Calculated properties

- rhombohedral Ni2LiIO6 (R3): LDA maximum site-projected spin moment 1.350 μB
- monoclinic In2K2As2O (C2/m): r2SCAN enthalpy of formation -0.9 eV atom⁻¹